{"compound": "hexagonal Hf5In3P", "space_group": "P63/mcm, No. 193", "method": "DFT (r2SCAN)", "permittivity at 633 nm (ε1)": 3.0, "permittivity at 633 nm (ε2)": 21}